With r2SCAN+D3(BJ), we obtain for Mo2S8TaW (No. 44) (+1.2% biaxial strain in the (010) plane) an atomic volume of 18.6 Å³/atom.
With GGA-PBE, we obtain for gallium orthovanadate (No. 113) an atomic volume of 10.6 Å³/atom.
With PBE+U, we obtain for NaO8Ti2V3 (No. 8) an atomic volume of 11.8 Å³/atom.
With r²SCAN, we obtain for Ba2O6RuSn (No. 225) an atomic volume of 13.6 Å³/atom.